At the HSE06 level, an O vacancy with added H near the interface of SiO2 on the polar faces of 4H-SiC (3.1 Å into the amorphous SiO2 from interface 1, the Si face, (0001), of 4H-SiC against SiO2) (remark: one site in one model; one charge is only metastable; the passivant doesn't stay bonded at the defect; this method missed its lab check) shows a thermodynamic transition level ε(+3/+1) relative to the 4H-SiC valence band maximum of -0.19 eV and a thermodynamic transition level ε(+2/+1) relative to the 4H-SiC valence band maximum of -1.02 eV.